First-principles data

formula  system  theory  Zr-O Wiberg bond order (bond to the leaving group)  intrinsic atomic orbital charge on the central Zr [e]  intrinsic atomic orbital charge on the leaving O [e]  HOMO energy [eV]  LUMO energy (may be a diffuse state) [eV]
ZrF3–OSi(OH)3 molecule in water  reactant, before attack at the bond written as a dash  ωB97M-V/SMD//B3LYP-D4  0.90  2.07  -0.92  -11.410  0.428